DFT results

crystal & space group & case & functional & remark & defect formation energy [eV] \\
\hline
gallium-I & - & neutral interstitial B atom (B$_{\mathrm{i}}$), 32-atom simulation cell, with respect to the elemental phases & MS2 & doubtful: it includes the strain energy of another functional's geometry & 2.3 \\
δ-NbNi$_3$ & - & neutral Ni vacancy defect (Vac$_{\mathrm{Ni}}$) (site 2 of 2), 32-atom simulation cell, Ni-rich chemical potentials & r2SCAN & doubtful: it includes the strain energy of another functional's geometry & 1.8 \\
MgCd$_2$Zn$_3$O$_6$ & #156 & neutral Cd vacancy defect (Vac$_{\mathrm{Cd}}$) (site 2 of 2), 36-atom simulation cell, with respect to the elemental phases & LDA & - & 4.7 \\
Ti$_3$Se$_4$ & #176 & neutral Se vacancy defect (Vac$_{\mathrm{Se}}$) (4-fold site), 28-atom simulation cell, Se-rich chemical potentials & r2SCAN & doubtful: it includes the strain energy of another functional's geometry & 4.0 \\
WMoS$_3$Te & #156 & neutral Te antisite on the Mo site (Te$_{\mathrm{Mo}}$), 24-atom simulation cell, with respect to the elemental phases & r2SCAN+rVV10 & doubtful: it includes the strain energy of another functional's geometry & 5.1 \\
Al$_3$BN$_4$ & #111 & neutral Al antisite on the B site (Al$_{\mathrm{B}}$), +2.4% biaxial (001) strain, 32-atom supercell, elemental reference states & PBEsol & - & -2.1 \\
cubic cadmium selenide & #216 & neutral Se vacancy defect (Vac$_{\mathrm{Se}}$), 32-atom simulation cell, Cd-rich chemical potentials & PBE & - & 1.5 \\
Si5C & P-6m2 & neutral C vacancy, 36-atom cell, Si-rich & PBEsol & - & 0.5 \\
monoclinic HfO2 & P21/c & neutral Hf vacancy, 24-atom cell, Hf-rich & MACE-MPA-0 (machine-learned potential) & - & 16.0 \\
PtPdSe$_2$S$_2$ & #2 & neutral Pt antisite on the Se site (Pt$_{\mathrm{Se}}$) (next to 2 Pd and 1 Se), 24-atom simulation cell, with respect to the elemental phases & TPSS & doubtful: it includes the strain energy of another functional's geometry & 1.6 \\
Ir4SiGe3 & R3 & neutral Ge-on-Si antisite, 32-atom cell, from the pure elements & r2SCAN & - & 0.8 \\
InCu$_7$O$_4$ & #10 & neutral O vacancy defect (Vac$_{\mathrm{O}}$) (3-fold site), 24-atom simulation cell, with respect to the elemental phases & PBE & - & 2.4 \\
Cd$_2$SSe & #115 & neutral Se vacancy defect (Vac$_{\mathrm{Se}}$), 32-atom simulation cell, with respect to the elemental phases & PET-OMat-S+D3(BJ) (machine-learned potential) & - & 2.7 \\
Ga2CS & P3m1 & neutral Ga vacancy (3-fold site), under +2% of biaxial strain in the (0001) plane (on the ordered crystal's own axes), 36-atom cell, from the pure elements & PBE+D3 & doubtful: it includes the strain energy of another functional's geometry & 4.3 \\
Al$_{2}$GaInN$_{4}$ & Pm & neutral interstitial N, 32-atom cell, from the pure elements & PBE & - & 3.2 \\
ZrPdSn & #216 & neutral interstitial O atom (O$_{\mathrm{i}}$), 24-atom simulation cell, with respect to the elemental phases & LAK & doubtful: it includes the strain energy of another functional's geometry & -1.1 \\
GaAlAs$_2$ & #8 & neutral Al antisite on the Ga site (Al$_{\mathrm{Ga}}$) (site 2 of 4), 32-atom simulation cell, with respect to the elemental phases & PET-MAD-S 1.6 (machine-learned potential) & - & -0.3 \\
YSc$_3$B$_8$ & #191 & neutral B vacancy defect (Vac$_{\mathrm{B}}$) (site 2 of 2), 24-atom simulation cell, with respect to the elemental phases & PET-OMAD-S (machine-learned potential) & - & 2.8 \\
Pb$_2$SSe & #166 & neutral S vacancy defect (Vac$_{\mathrm{S}}$), 28-atom simulation cell, with respect to the elemental phases & PET-OMat-S (machine-learned potential) & - & 2.1 \\
Mg3FeF8 & Cmmm & neutral F vacancy (site 3 of 3), 24-atom cell, from the pure elements & r2SCAN & doubtful: it includes the strain energy of another functional's geometry & 6.5 \\
W$_6$Mo & #12 & neutral W vacancy defect (Vac$_{\mathrm{W}}$) (next to 2 Mo and 6 W), 28-atom simulation cell, W-rich chemical potentials & PET-MAD-S 1.6 (machine-learned potential) & - & 3.2 \\
HfTaNb$_2$N$_4$ & #25 & neutral Hf vacancy defect (Vac$_{\mathrm{Hf}}$), 32-atom simulation cell, with respect to the elemental phases & LDA & - & 3.3 \\
HgAlInS2Se2 & C2 & neutral In vacancy, 35-atom cell, from the pure elements & PBE & - & 3.3 \\
zinc tin nitride & #160 & neutral Sn antisite on the Zn site (Sn$_{\mathrm{Zn}}$), 28-atom simulation cell, with respect to the elemental phases & PET-OMat-S (machine-learned potential) & - & 0.8 \\
wurtzite zinc sulphide & #186 & neutral interstitial H atom (H$_{\mathrm{i}}$), in-plane strain: -0.5% biaxial, plane: (0001), cell size: 36 atoms, μ_Zn at the Zn-rich limit & PET-OMat-S (machine-learned potential) & - & 1.6 \\
NbMoN$_2$ & #156 & neutral Mo antisite on the Nb site (Mo$_{\mathrm{Nb}}$) (site 2 of 2), 32-atom simulation cell, with respect to the elemental phases & MACE-MPA-0 (machine-learned potential) & - & 1.3 \\
Ca$_4$In$_4$SbAs$_3$ & #160 & neutral Sb antisite on the Ca site (Sb$_{\mathrm{Ca}}$) (site 1 of 2), 24-atom simulation cell, with respect to the elemental phases & PBE & doubtful: it includes the strain energy of another functional's geometry & 2.5 \\
HfZrN$_2$ & #166 & neutral interstitial C atom (C$_{\mathrm{i}}$), 28-atom simulation cell, with respect to the elemental phases & PET-OMAD-S (machine-learned potential) & - & 4.4 \\
Mg2AsBr & R3m & neutral As vacancy, 28-atom cell, from the pure elements & MACE-MPA-0 (machine-learned potential) & - & 1.9 \\
MoRuN$_2$ & #194 & neutral Mo vacancy defect (Vac$_{\mathrm{Mo}}$), 32-atom simulation cell, with respect to the elemental phases & rSCAN & doubtful: it includes the strain energy of another functional's geometry & 0.9 \\
CsNaH$_2$O$_2$ & #6 & neutral Na interstitial (Na$_{\mathrm{i}}$), 48-atom simulation cell, with respect to the elemental phases & MS2 & doubtful: it includes the strain energy of another functional's geometry & 0.4 \\
MgI2O6 & P3 & neutral Li interstitial, 27-atom cell, from the pure elements & MACE-MPA-0+D3(BJ) (machine-learned potential) & - & -3.3 \\